DFT results

crystal & system & functional & remark & standard deviation over samples of the formation energy at the most stable site (charge +1) [eV] & standard deviation over samples of the formation energy at the most stable site (charge -1, counting only the hydride at -1) [eV] \\
\hline
hydrogen interstitial (H_i) in a-In-W-Zn-O with In:W:Zn = 3:1:2 & E$_F$ = E$_{CBM}$, μ = ½E(H$_2$) & DD-PBE0 & a learned potential made the glass; not checked against measurements; single trapped electrons weren't searched, and may be lower in hybrids & 0.19 & 0.19 \\